{"compound": "Ag3Au", "space_group": "I4/mmm", "method": "MN12-L", "remark": "doubtful", "density of states N(E) averaged over approximately EF ± 0.4 eV [states/eV per atom]": 0.261}
{"compound": "GaIn3Mg12", "space_group": "P4/mmm", "system": "zinc substitutional on magnesium (ZnMg) (site 4 of 5), 1 out of 48", "method": "HSE06 hybrid DFT", "density of states N(E) averaged over approximately EF ± 0.4 eV [states/eV per atom]": 0.331}
{"compound": "ScY3La2Te6", "space_group": "P-1", "system": "neutral scandium antisite on the yttrium site (ScY) (site 2 of 2), 36-atom simulation cell", "method": "HSE12s", "density of states N(E) averaged over approximately EF ± 0.4 eV [states/eV per atom]": 0.569}
{"compound": "Sn2Si6C7Ge", "space_group": "R3m", "system": "neutral missing carbon atom (VC) (site 6 of 7), 48-atom simulation cell", "method": "SCAN+rVV10", "density of states N(E) averaged over approximately EF ± 0.4 eV [states/eV per atom]": 0.116}
{"compound": "4Ha-niobium(IV) selenide", "system": "tin substitutional on niobium (SnNb) (site 1 of 3), 1 out of 16", "method": "rVV10", "remark": "doubtful: the cell isn't fully relaxed", "density of states N(E) averaged over approximately EF ± 0.4 eV [states/eV per atom]": 0.741}
{"compound": "GaNiPd", "space_group": "P4/nmm", "system": "germanium substitutional on gallium (GeGa), 1 out of 8", "method": "DFT (PBEsol)", "density of states N(E) averaged over approximately EF ± 0.4 eV [states/eV per atom]": 0.625}
{"compound": "AuCoIr2La6", "space_group": "R3", "method": "r2SCAN meta-GGA", "density of states N(E) averaged over approximately EF ± 0.4 eV [states/eV per atom]": 0.776}
{"compound": "Ni4RuSi10", "space_group": "R-3m", "system": "germanium substitutional on silicon (GeSi) (site 4 of 5), 10% Ge doping", "method": "HISS", "density of states N(E) averaged over approximately EF ± 0.4 eV [states/eV per atom]": 0.175}